Computed values

We ran DFT-r2SCAN on ZnCuAuRh (110) (F-43m, No. 216) (8.5 Å slab) and found that its WF is 4.8 eV.
We ran DFT (LDA) on a neutral As vacancy (site 1 of 4) in Ga3PAs2 (P3m1, No. 156) (simulation box of 36 atoms) (remark: doubtful) and found that its cell spin magnetic moment is 0.492 μB and its max. atomic spin moment ms is 0.041 μB.
When Sc5GeTe5 (100) (C2/m, No. 12) (6.0 Å slab) is calculated with r2SCAN+SOC, the density of states N(E) averaged over approximately EF ± 0.2 eV is 0.522 states/eV per atom.
We ran DFT (LDA) on a Zn-for-Mg substitution in AlB2-type magnesium diboride (P6/mmm, No. 191) (1-in-24 replacement) and found that its density of states N(E) averaged over approximately EF ± 0.4 eV is 0.215 states/eV per atom.